Calculated properties

- the gas-phase reaction SnF4 + H2S → SnF3(SH) + HF: transition-state theory on ωB97M(2)//PBE0-D3(BJ) (remark: not checked against measurements; the barrier from the reactants' complex may be much higher) log10 of the rate per molecule in s⁻¹ under 100 Pa of the co-reactant (200 °C) 1.0, log10 of the rate per molecule in s⁻¹ under 100 Pa of the co-reactant (300 °C) 1.3, log10 of the rate per molecule in s⁻¹ under 100 Pa of the co-reactant (400 °C) 1.6
- gas-phase reaction MoCl4(thf)2 + H2 → MoHCl3(thf)2 + HCl, thf: tetrahydrofuran: transition-state theory on PBE0-D3(BJ) (remark: not checked against measurements; oxidative addition wasn't searched) log10 of the rate per molecule in s⁻¹ under 100 Pa of the co-reactant (200 °C) -9.8, log10 of the rate per molecule in s⁻¹ under 100 Pa of the co-reactant (300 °C) -7.4, log10 of the rate per molecule in s⁻¹ under 100 Pa of the co-reactant (400 °C) -5.7
- gas-phase reaction Mn(EtCp)2 + H2O → Mn(EtCp)(OH) + EtCpH: transition-state theory on ωB97M-V//PBE0-D3(BJ) (remark: not checked against measurements; a ground state's spin is unsure; the products need a change of spin; the barrier from the reactants' complex may be much higher) log10 of the rate per molecule in s⁻¹ under 100 Pa of the co-reactant (200 °C) -14.6, log10 of the rate per molecule in s⁻¹ under 100 Pa of the co-reactant (300 °C) -11.5, log10 of the rate per molecule in s⁻¹ under 100 Pa of the co-reactant (400 °C) -9.4
- gas-phase reaction In(NMe2)3 + NH3 → In(NH2)(NMe2)2 + HNMe2: transition-state theory on PBE0-D3(BJ) (remark: not checked against measurements; the saddle lies below the separated products; the reactants first form a complex; the barrier from the reactants' complex may be much higher) log10 of the rate per molecule in s⁻¹ under 100 Pa of the co-reactant (200 °C) 5.2, log10 of the rate per molecule in s⁻¹ under 100 Pa of the co-reactant (300 °C) 4.7, log10 of the rate per molecule in s⁻¹ under 100 Pa of the co-reactant (400 °C) 4.4
- gas-phase reaction Co(MeCp)(CO)2 + NH3 → Co(NH2)(CO)2 + MeCpH: transition-state theory on ωB97M-V//PBE0-D3(BJ) (remark: not checked against measurements; the products need a change of spin; the barrier from the reactants' complex may be much higher) log10 of the rate per molecule in s⁻¹ under 100 Pa of the co-reactant (200 °C) -18.9, log10 of the rate per molecule in s⁻¹ under 100 Pa of the co-reactant (300 °C) -15.2, log10 of the rate per molecule in s⁻¹ under 100 Pa of the co-reactant (400 °C) -12.6
- the gas-phase reaction Ga(acac)3 + H2O → Ga(OH)(acac)2 + Hacac, acac: acetylacetonato: transition-state theory on r2SCAN-D4//PBE0-D3(BJ) (remark: not checked against measurements; a lower saddle may have been missed; the barrier from the reactants' complex may be much higher) log10 of the rate per molecule in s⁻¹ under 100 Pa of the co-reactant (200 °C) -6.0, log10 of the rate per molecule in s⁻¹ under 100 Pa of the co-reactant (300 °C) -4.5, log10 of the rate per molecule in s⁻¹ under 100 Pa of the co-reactant (400 °C) -3.5
- gas-phase reaction Ge2H6 + H2O → GeH3(OH) + GeH4: transition-state theory on r2SCAN-D4//PBE0-D3(BJ) (remark: not checked against measurements; the barrier from the reactants' complex may be much higher) log10 of the rate per molecule in s⁻¹ under 100 Pa of the co-reactant (200 °C) -16.2, log10 of the rate per molecule in s⁻¹ under 100 Pa of the co-reactant (300 °C) -12.7, log10 of the rate per molecule in s⁻¹ under 100 Pa of the co-reactant (400 °C) -10.2
- gas-phase reaction Ni(EtCp)2 + H2O → Ni(EtCp)(OH) + EtCpH: transition-state theory on ωB97M-V//PBE0-D3(BJ) (remark: not checked against measurements; the saddle lies below the separated products; the barrier from the reactants' complex may be much higher) log10 of the rate per molecule in s⁻¹ under 100 Pa of the co-reactant (200 °C) -8.5, log10 of the rate per molecule in s⁻¹ under 100 Pa of the co-reactant (300 °C) -6.7, log10 of the rate per molecule in s⁻¹ under 100 Pa of the co-reactant (400 °C) -5.4
- gas-phase reaction CoCp(chd) + NH3 → Co(NH2)(chd) + CpH, chd: 1,3-cyclohexadiene: transition-state theory on PBE0-D3(BJ) (remark: not checked against measurements; the products need a change of spin; the barrier from the reactants' complex may be much higher) log10 of the rate per molecule in s⁻¹ under 100 Pa of the co-reactant (200 °C) -17.3, log10 of the rate per molecule in s⁻¹ under 100 Pa of the co-reactant (300 °C) -13.8, log10 of the rate per molecule in s⁻¹ under 100 Pa of the co-reactant (400 °C) -11.3
- gas-phase reaction SiPh(OMe)3 + NH3 → SiPh(NH2)(OMe)2 + MeOH: transition-state theory on CCSD(T)//PBE0-D3(BJ) (remark: not checked against measurements; the barrier from the reactants' complex may be much higher) log10 of the rate per molecule in s⁻¹ under 100 Pa of the co-reactant (200 °C) -12.9, log10 of the rate per molecule in s⁻¹ under 100 Pa of the co-reactant (300 °C) -10.3, log10 of the rate per molecule in s⁻¹ under 100 Pa of the co-reactant (400 °C) -8.5
- the gas-phase reaction NiF2 + SiH4 → NiHF + SiH3F: transition-state theory on ωB97M(2)//PBE0-D3(BJ) (remark: not checked against measurements; oxidative addition wasn't searched) log10 of the rate per molecule in s⁻¹ under 100 Pa of the co-reactant (200 °C) 3.2, log10 of the rate per molecule in s⁻¹ under 100 Pa of the co-reactant (300 °C) 3.4, log10 of the rate per molecule in s⁻¹ under 100 Pa of the co-reactant (400 °C) 3.5
- gas-phase reaction SiEt4 + H2O → SiEt3(OH) + C2H6: transition-state theory on ωB97M-V//PBE0-D3(BJ) (remark: not checked against measurements; the barrier from the reactants' complex may be much higher) log10 of the rate per molecule in s⁻¹ under 100 Pa of the co-reactant (200 °C) -20.2, log10 of the rate per molecule in s⁻¹ under 100 Pa of the co-reactant (300 °C) -16.2, log10 of the rate per molecule in s⁻¹ under 100 Pa of the co-reactant (400 °C) -13.4
- gas-phase reaction SnMe(NMe2)3 + HF → SnF(NMe2)3 + CH4: transition-state theory on CCSD(T)//PBE0-D3(BJ) (remark: not checked against measurements; the barrier from the reactants' complex may be much higher) log10 of the rate per molecule in s⁻¹ under 100 Pa of the co-reactant (200 °C) -8.7, log10 of the rate per molecule in s⁻¹ under 100 Pa of the co-reactant (300 °C) -6.8, log10 of the rate per molecule in s⁻¹ under 100 Pa of the co-reactant (400 °C) -5.4
- gas-phase reaction SiH2Me2 + HF → SiHMe2F + H2: transition-state theory on ωB97M-V//PBE0-D3(BJ) (remark: not checked against measurements; the barrier from the reactants' complex may be much higher) log10 of the rate per molecule in s⁻¹ under 100 Pa of the co-reactant (200 °C) -9.4, log10 of the rate per molecule in s⁻¹ under 100 Pa of the co-reactant (300 °C) -7.2, log10 of the rate per molecule in s⁻¹ under 100 Pa of the co-reactant (400 °C) -5.6
- gas-phase reaction AlEt3 + H2O → AlEt2(OH) + C2H6: transition-state theory on PBE0-D3(BJ) (remark: not checked against measurements; the reactants first form a complex; the barrier from the reactants' complex may be much higher) log10 of the rate per molecule in s⁻¹ under 100 Pa of the co-reactant (200 °C) 4.6, log10 of the rate per molecule in s⁻¹ under 100 Pa of the co-reactant (300 °C) 4.2, log10 of the rate per molecule in s⁻¹ under 100 Pa of the co-reactant (400 °C) 4.0
- gas-phase reaction Pd(Me-amd)2 + H2O → Pd(OH)(Me-amd) + HMe-amd, Me-amd: N,N'-dimethylacetamidinato: transition-state theory on ωB97M-V//PBE0-D3(BJ) (remark: not checked against measurements; the saddle lies below the separated products; the barrier from the reactants' complex may be much higher) log10 of the rate per molecule in s⁻¹ under 100 Pa of the co-reactant (200 °C) -4.8, log10 of the rate per molecule in s⁻¹ under 100 Pa of the co-reactant (300 °C) -2.2, log10 of the rate per molecule in s⁻¹ under 100 Pa of the co-reactant (400 °C) -0.4
- gas-phase reaction SiMe2(OMe)2 + HF → SiMe2F(OMe) + MeOH: transition-state theory on ωB97M-V//PBE0-D3(BJ) (remark: not checked against measurements; the barrier from the reactants' complex may be much higher) log10 of the rate per molecule in s⁻¹ under 100 Pa of the co-reactant (200 °C) -3.6, log10 of the rate per molecule in s⁻¹ under 100 Pa of the co-reactant (300 °C) -2.6, log10 of the rate per molecule in s⁻¹ under 100 Pa of the co-reactant (400 °C) -1.9
- gas-phase reaction MoI4 + H2 → MoHI3 + HI: transition-state theory on ωB97M-V//PBE0-D3(BJ) (remark: not checked against measurements; oxidative addition wasn't searched) log10 of the rate per molecule in s⁻¹ under 100 Pa of the co-reactant (200 °C) -8.1, log10 of the rate per molecule in s⁻¹ under 100 Pa of the co-reactant (300 °C) -5.8, log10 of the rate per molecule in s⁻¹ under 100 Pa of the co-reactant (400 °C) -4.2
- gas-phase reaction Zr(OMe)4 + H2O → Zr(OH)(OMe)3 + MeOH: transition-state theory on CCSD(T)//PBE0-D3(BJ) (remark: not checked against measurements; the saddle lies below the separated products; the reactants first form a complex; the barrier from the reactants' complex may be much higher) log10 of the rate per molecule in s⁻¹ under 100 Pa of the co-reactant (200 °C) 3.4, log10 of the rate per molecule in s⁻¹ under 100 Pa of the co-reactant (300 °C) 3.4, log10 of the rate per molecule in s⁻¹ under 100 Pa of the co-reactant (400 °C) 3.5
- the gas-phase reaction Al(NEt2)3 + H2O → Al(NEt2)2(OH) + HNEt2: transition-state theory on CCSD(T)//PBE0-D3(BJ) (remark: not checked against measurements; the saddle lies below the separated products; the reactants first form a complex; the barrier from the reactants' complex may be much higher) log10 of the rate per molecule in s⁻¹ under 100 Pa of the co-reactant (300 °C) 6.4, log10 of the rate per molecule in s⁻¹ under 100 Pa of the co-reactant (400 °C) 5.7
- the gas-phase reaction SnMe(NMe2)3 + NH3 → Sn(NH2)(NMe2)3 + CH4: transition-state theory on r2SCAN-D4//PBE0-D3(BJ) (remark: not checked against measurements; the barrier from the reactants' complex may be much higher) log10 of the rate per molecule in s⁻¹ under 100 Pa of the co-reactant (200 °C) -13.7, log10 of the rate per molecule in s⁻¹ under 100 Pa of the co-reactant (300 °C) -10.9, log10 of the rate per molecule in s⁻¹ under 100 Pa of the co-reactant (400 °C) -8.8
- the gas-phase reaction Hf(OEt)4 + NH3 → Hf(NH2)(OEt)3 + EtOH: transition-state theory on ωB97M(2)//PBE0-D3(BJ) (remark: not checked against measurements; the saddle lies below the separated products; the barrier from the reactants' complex may be much higher) log10 of the rate per molecule in s⁻¹ under 100 Pa of the co-reactant (200 °C) -3.8, log10 of the rate per molecule in s⁻¹ under 100 Pa of the co-reactant (300 °C) -2.9, log10 of the rate per molecule in s⁻¹ under 100 Pa of the co-reactant (400 °C) -2.3
- gas-phase reaction Y(MeCp)3 + NH3 → Y(MeCp)2(NH2) + MeCpH: transition-state theory on r2SCAN-D4//PBE0-D3(BJ) (remark: not checked against measurements; the saddle lies below the separated products; the barrier from the reactants' complex may be much higher) log10 of the rate per molecule in s⁻¹ under 100 Pa of the co-reactant (200 °C) -1.5, log10 of the rate per molecule in s⁻¹ under 100 Pa of the co-reactant (300 °C) -0.8, log10 of the rate per molecule in s⁻¹ under 100 Pa of the co-reactant (400 °C) -0.2
- gas-phase reaction Y(iPr-amd)3 + H2O → Y(OH)(iPr-amd)2 + HiPr-amd, iPr-amd: N,N'-diisopropylacetamidinato: transition-state theory on PBE0-D3(BJ) (remark: not checked against measurements; the saddle lies below the separated products; the reactants first form a complex; the barrier from the reactants' complex may be much higher) log10 of the rate per molecule in s⁻¹ under 100 Pa of the co-reactant (200 °C) 5.9, log10 of the rate per molecule in s⁻¹ under 100 Pa of the co-reactant (300 °C) 5.7, log10 of the rate per molecule in s⁻¹ under 100 Pa of the co-reactant (400 °C) 5.1